[GGA-PBEsol] tetragonal Ti2LaNaO6 (P4/mmm, tetragonal), -0.8% uniaxial strain along [110]: theoretical smallest direct gap = 2.110 eV
[r2SCAN meta-GGA] wurtzite LaN (P63mc, hexagonal): theoretical smallest direct gap = 1.752 eV
[HSE06@PBE] orthorhombic MoWO6 (Cmm2, orthorhombic), -3% uniaxial strain along [001]: theoretical smallest direct gap = 3.172 eV
[r2SCAN meta-GGA] orthorhombic Ge5Si3 (Pmm2, orthorhombic): theoretical smallest direct gap = 0.836 eV